Simulation summary

At the MS-PBEl level, the (110) surface of Mg5HfAg4 in P4/mmm (8.9 Å thick film) shows a work function φ of 3.83 eV.
According to r²SCAN, the (11-20) surface of CoCu2Al in R3m (6.5 Å thick film) has a work function φ of 4.35 eV.
At the HSE level, the (100) surface of NbWMo3 in I4mm (7.9 Å thick film) shows a work function φ of 3.92 eV.
According to GGA-PBEsol, the (11-20) surface of FeCo5Pd in R3m (6.3 Å thick film) has a work function φ of 4.56 eV.